First-principles data

Q: What does r2SCAN meta-GGA give for a regular As-As bond with added O near the interface of Al2O3 on As-terminated GaAs(001) (1.0 Å into the GaAs from interface 1, the upper As-terminated (001) face of GaAs against Al2O3) (remark: one site in one model; a metastable level in HSE06; the passivant doesn't stay bonded at the defect; the defect moves or rebonds away from this site; includes a wider rearrangement of the stack; the same calculation in HSE06 missed its lab check)?
A: The +2/+1 CTL relative to the GaAs VBM is 0.16 eV.

Q: What does TASK give for an H interstitial near where pseudomorphic Al0.25Ga0.75As meets the (001) face of GaAs (7.0 Å into the GaAs from interface 2, bonded to 1 As + 1 Ga at charge +1, bonded to 1 Ga at charge -1) (remark: one site in one model; a metastable level in HSE06; the same calculation in HSE06 missed its lab check)?
A: The +1/0 CTL relative to the GaAs VBM is 1.22 eV.

Q: What does HSE06 hybrid DFT give for an H interstitial defect near the HfO2–GaAs(110) interface (0.2 Å into the GaAs from interface 2, the lower (110) face of GaAs against HfO2, bonded to 1 O at charge +1, bonded to 2 Hf at charge -1) (remark: one site in one model; its depth differs with its charge; this method missed its lab check)?
A: The +1/-1 CTL relative to the GaAs VBM is 0.65 eV, the trap level (+1/-1) below EC of GaAs is 0.60 eV, the (+1/-1) charge transition level above the VBM of amorphous HfO2 is 3.75 eV and the E_CBM(a-HfO2) − ε(+1/-1) is 1.80 eV.